KTl4Br5 (space group Immm), S incorporated on the Br sublattice (site 1 of 3), sublattice concentration 1/15 by HSE => computed maximum bandgap in the neighbourhood of the Fermi energy 2.737 eV, computed energy gap between occupied and unoccupied states 0.000 eV
Na2In2GeSe6 (space group Cc), neutral Se vacancy (site 2 of 6), 44-atom cell, from the pure elements by GGA-PBEsol => defect formation enthalpy ΔHf 1.05 eV
Ba2AuO2Cl (space group R-3m), neutral vacancy on the Ba sublattice, supercell of 42 atoms by GGA-PBEsol => net spin magnetization integrated over the cell 2 Bohr magnetons, highest spin moment of any atom 0.175 Bohr magnetons
La5PSe4 (space group I4/mmm), (001) surface, 15.0 Å film by PET-MAD-S 1.6 (machine-learned potential) => E_surf 0.59 J/m^2
PdNiGe (space group P4/nmm) by HSE12s => D(E) averaged from about 0.4 eV below to about 0.4 eV above EF 0.141 states/eV per atom
Pb3CdS2Se2 (space group R-3m), (11-20) face, 10.4 Å thin film by GGA-PBEsol => E_surf 0.42 J/m^2
GdV4Mn3O12 (space group Im-3), Ni incorporated on the Mn sublattice, sublattice concentration 1/6 by HISS => D(E) averaged from about 0.4 eV below to about 0.4 eV above EF 0.142 states/eV per atom, spin polarization P close to the Fermi level 99.99 %, net spin magnetization integrated over the cell 49 Bohr magnetons, highest spin moment of any atom 7.005 Bohr magnetons
In2SiS2Se (space group P-1), 2D sheet, 2 monolayers by SCAN => EA 2.98 eV
RuCuGa2 (space group P4/mmm), (110) face, 6.6 Å thin film by TM (remark: doubtful: it includes the strain energy of another functional's geometry) => E_surf 1.59 J/m^2
CoPtCu2 (space group P4mm), Al incorporated on the Pt sublattice, sublattice concentration 1/8 by GGA-PBEsol => D(E) averaged from about 0.4 eV below to about 0.4 eV above EF 0.787 states/eV per atom, spin polarization P close to the Fermi level -49.89 %, net spin magnetization integrated over the cell 13.89 Bohr magnetons, highest spin moment of any atom 1.650 Bohr magnetons
IrCo5 (space group P-62m), (10-10) surface, 7.5 Å film by GGA-PBEsol => E_surf 2.87 J/m^2
ScNi4Ga (space group F-43m), Co incorporated on the Ni sublattice, sublattice concentration 1/16 by GGA-PBEsol => substitution energy 0.36 eV
Ca2NiWO6 (space group P2_1/c), (010) face, 11.0 Å thin film by HSEsol => computed band gap Eg 3.22 eV
CaTi2IrO8 (space group Cmmm), neutral interstitial O, 24-atom supercell, elemental reference states by HSE (remark: doubtful: it includes the strain energy of another functional's geometry) => defect formation enthalpy ΔHf 1.76 eV
Fe2Sc4Si3Ge (space group Cm) by r²SCAN => mean atomic volume 16.1 Å³/atom
TiSnS2Se2 (space group P3m1), neutral S vacancy (site 3 of 4), 48-atom cell by rVV10 => computed energy gap between occupied and unoccupied states 0.000 eV